Simulation summary

compound  symmetry  system  theory  remark  result
monoclinic HfPb<sub>2</sub>GeN<sub>4</sub>  Cm  ε = +3% along [100], all other strain components zero  HSE06@PBE  -  calculated lowest direct bandgap 3.169 eV
RbCuScN2  P-4m2  +1% uniaxial strain along [100]  PBEsol  -  density of states within about 0.2 eV of the Fermi energy 0.690 states/eV per atom; max. atomic spin moment m<sub>s</sub> 0.000 μB
HfMoN2  P-3m1  +2.25% uniaxial strain along [1-100], other dimensions held  PBEsol  -  density of states within about 0.2 eV of the Fermi energy 0.301 states/eV per atom
orthorhombic Mo<sub>3</sub>WN<sub>2</sub>  Imm2  (001) biaxial strain, ε = +3%  PBEsol  -  density of states within about 0.2 eV of the Fermi energy 0.642 states/eV per atom; strain energy E<sub>s</sub> 24.58 meV/atom; avg. in-plane stress (+ = tension) 11.00 GPa
hexagonal MgRbBO<sub>3</sub>  P6<sub>3</sub>/mmc  -  PBEsol  -  volume per atom 11.6 Å^3/atom
rhombohedral Hg<sub>5</sub>SeTe<sub>4</sub>  R3m  -  PBEsol  -  volume per atom 33.5 Å^3/atom
orthorhombic TiHfSrBaO<sub>6</sub>  Pmmm  -2% strain applied along the [001] axis  PBEsol  -  volume per atom 13.0 Å^3/atom
tetragonal Al<sub>5</sub>PAs<sub>4</sub>  I-4m2  -  MACE-MPA-0 (machine-learned potential)  -  bulk modulus B 87 GPa
rhombohedral OsNbLi<sub>2</sub>O<sub>6</sub>  R3  -  LAK  -  density of states within about 0.2 eV of the Fermi energy 0.664 states/eV per atom; max. atomic spin moment m<sub>s</sub> 0.000 μB
orthorhombic Pb<sub>2</sub>Pd<sub>3</sub>Pt<sub>5</sub>Ge<sub>2</sub>  Pmm2  external pressure of 4.5 GPa  r²SCAN+rVV10  -  density of states within about 0.4 eV of the Fermi energy 0.361 states/eV per atom
PbSnO2  I-4m2  -  PBE+D3(BJ)  -  ΔE relative to the Pmma configuration -1.640 meV/atom
Zr3C  P6322  on the lattice of Zr3O  PBE  -  average nearest-neighbor distance ⟨d<sub>NN</sub>⟩ 2.269 Å; mean distance d<sub>avg</sub> of the 6 nearest atoms from the C site 2.269 Å
Mg2PdAg  P4/mmm  -  PBEsol  without LO-TO splitting  highest-frequency Γ mode without LO–TO splitting 286 cm-1
monoclinic Ni<sub>2</sub>PtZrSi<sub>4</sub>  Pm  strained +1.5% in shear between [010] and [001]  r2SCAN  -  average nearest-neighbor distance ⟨d<sub>NN</sub>⟩ 2.361 Å; d<sub>min</sub>(Si–first shell) 2.250 Å; longest Si–X distance (X = first-shell neighbor) 2.867 Å
SnGeSi4O12  C2  +2% biaxial strain in the (001) plane, other dimensions held  revPBE+D3  -  average electron effective mass 0.70 mₑ
tetragonal PZT 50/50  I4/m  -  PBEsol  -  unit cell dimension a 5.655 Å; c-axis lattice parameter 8.119 Å; crystallographic density D<sub>x</sub> 8.309 g/cm³; average nearest-neighbor distance ⟨d<sub>NN</sub>⟩ 2.111 Å; d<sub>min</sub>(O–first shell) 1.964 Å; longest O–X distance (X = first-shell neighbor) 2.090 Å